Computed values

the gas-phase ligand exchange MoF6 + Si2H6 → MoHF5 + SiH3SiH2F was studied in transition-state theory with Eckart tunneling on ωB97M-V//ωB97X-D3(BJ) (remark: not checked against measurements), where its log10 of the rate constant in cm³ molecule⁻¹ s⁻¹ (100 °C, high-pressure limit) equals -26.7, its log10 of the rate constant in cm³ molecule⁻¹ s⁻¹ (200 °C, high-pressure limit) equals -24.0, its log10 of the rate constant in cm³ molecule⁻¹ s⁻¹ (300 °C, high-pressure limit) equals -22.2 and its log10 of the rate constant in cm³ molecule⁻¹ s⁻¹ (400 °C, high-pressure limit) equals -21.0.
Within transition-state theory with Eckart tunneling on PBE0-D3(BJ)//ωB97X-D3(BJ), the protolytic elimination of H2 from SiHCl3 + N2H4 to form SiCl3NHNH2 in the gas phase (remark: the same calculation in ωB97M-V missed its lab check on rates) is found to have a log10 of the rate constant in cm³ molecule⁻¹ s⁻¹ (100 °C, high-pressure limit) of -30.6, a log10 of the rate constant in cm³ molecule⁻¹ s⁻¹ (200 °C, high-pressure limit) of -27.3, a log10 of the rate constant in cm³ molecule⁻¹ s⁻¹ (300 °C, high-pressure limit) of -25.1 and a log10 of the rate constant in cm³ molecule⁻¹ s⁻¹ (400 °C, high-pressure limit) of -23.4.
Within transition-state theory with Eckart tunneling on PBE0-D3(BJ)//ωB97X-D3(BJ), the gas-phase addition MoO2Cl2 + HCl → MoO(OH)Cl3 (remark: not checked against measurements; part of the path wasn't followed, so the barrier may be higher; may be far slower at low pressure) is found to have a log10 of the rate constant in cm³ molecule⁻¹ s⁻¹ (100 °C, high-pressure limit) of -20.9, a log10 of the rate constant in cm³ molecule⁻¹ s⁻¹ (200 °C, high-pressure limit) of -19.4, a log10 of the rate constant in cm³ molecule⁻¹ s⁻¹ (300 °C, high-pressure limit) of -18.3 and a log10 of the rate constant in cm³ molecule⁻¹ s⁻¹ (400 °C, high-pressure limit) of -17.5.
Within transition-state theory with Eckart tunneling on PW6B95-D3(BJ)//ωB97X-D3(BJ), the protolytic elimination of HCl from BCl3 + NH3 to form BCl2NH2 in the gas phase (remark: the same calculation in ωB97M-V missed its lab check on rates) is found to have a log10 of the rate constant in cm³ molecule⁻¹ s⁻¹ (100 °C, high-pressure limit) of -16.2, a log10 of the rate constant in cm³ molecule⁻¹ s⁻¹ (200 °C, high-pressure limit) of -15.5, a log10 of the rate constant in cm³ molecule⁻¹ s⁻¹ (300 °C, high-pressure limit) of -15.1 and a log10 of the rate constant in cm³ molecule⁻¹ s⁻¹ (400 °C, high-pressure limit) of -14.7.
Within transition-state theory with Eckart tunneling on r2SCAN-D4//ωB97X-D3(BJ), gas-phase ligand exchange between InF3 and Si2H6 to form InHF2 and SiH3SiH2F (remark: not checked against measurements; overstated, as the saddle lies below the reactants) is found to have a log10 of the rate constant in cm³ molecule⁻¹ s⁻¹ (100 °C, high-pressure limit) of -11.8, a log10 of the rate constant in cm³ molecule⁻¹ s⁻¹ (200 °C, high-pressure limit) of -12.3, a log10 of the rate constant in cm³ molecule⁻¹ s⁻¹ (300 °C, high-pressure limit) of -12.5 and a log10 of the rate constant in cm³ molecule⁻¹ s⁻¹ (400 °C, high-pressure limit) of -12.7.
the gas-phase ligand exchange MoCp2Cl2 + AlH3 → MoHCp2Cl + AlH2Cl was studied in transition-state theory with Eckart tunneling on ωB97M-V//ωB97X-D3(BJ) (remark: not checked against measurements; overstated, as the saddle lies below the reactants), where its log10 of the rate constant in cm³ molecule⁻¹ s⁻¹ (100 °C, high-pressure limit) equals -15.2, its log10 of the rate constant in cm³ molecule⁻¹ s⁻¹ (200 °C, high-pressure limit) equals -15.0, its log10 of the rate constant in cm³ molecule⁻¹ s⁻¹ (300 °C, high-pressure limit) equals -14.9 and its log10 of the rate constant in cm³ molecule⁻¹ s⁻¹ (400 °C, high-pressure limit) equals -14.8.
Within transition-state theory with Eckart tunneling on ωB97M-V//ωB97X-D3(BJ), the gas-phase reaction Hf(MeCp)2(CH3)2 + Si(NH2)4 → Hf(MeCp)2(CH3)(NH2) + Si(CH3)(NH2)3 (second reactant: a molecular model of an amino group; surface modeled: silicon nitride) (remark: not checked against measurements; another of the model's groups binds in the highest saddle, which may lie too low; part of the path wasn't followed, so the barrier may be higher) is found to have a log10 of the rate constant in cm³ molecule⁻¹ s⁻¹ (100 °C, high-pressure limit) of -29.7, a log10 of the rate constant in cm³ molecule⁻¹ s⁻¹ (200 °C, high-pressure limit) of -27.0, a log10 of the rate constant in cm³ molecule⁻¹ s⁻¹ (300 °C, high-pressure limit) of -25.3 and a log10 of the rate constant in cm³ molecule⁻¹ s⁻¹ (400 °C, high-pressure limit) of -24.1.
the gas-phase reaction Si(CH3)2(N(CH3)2)2 + cyclo[NHSiH2NHSiH2] → Si(CH3)2(N(CH3)2)(cyclo[NSiH2NHSiH2]) + HN(CH3)2 (second reactant: a molecular model of a silazane ring of two Si; surface modeled: silicon nitride) was studied in transition-state theory with Eckart tunneling on r2SCAN-D4//ωB97X-D3(BJ) (remark: not checked against measurements; a structure keeps a stray imaginary mode), where its log10 of the rate constant in cm³ molecule⁻¹ s⁻¹ (100 °C, high-pressure limit) equals -31.7, its log10 of the rate constant in cm³ molecule⁻¹ s⁻¹ (200 °C, high-pressure limit) equals -28.4, its log10 of the rate constant in cm³ molecule⁻¹ s⁻¹ (300 °C, high-pressure limit) equals -26.2 and its log10 of the rate constant in cm³ molecule⁻¹ s⁻¹ (400 °C, high-pressure limit) equals -24.7.